First-principles data

compound	space group	case	theory	remark	configurational energy (Cm ordering taken as zero) [meV/atom]
Ag3AuSb4Te4	P-1	P-1 order with 33% unlike pairs	DFT (r2SCAN)	doubtful: it includes the strain energy of another functional's geometry	1.265
ordered GeSe₀.₂₅S₀.₇₅	P1, no. 1	-	r²SCAN-L	doubtful: it includes the strain energy of another functional's geometry	-0.454
Cs₂CdSnTeSe₃	Cmm2, no. 35	-	r²SCANh	doubtful: it includes the strain energy of another functional's geometry	-0.660
Na₂CdSiSeS₃	Cmm2, no. 35	-	SOGGA11-X	doubtful: it includes the strain energy of another functional's geometry	0.959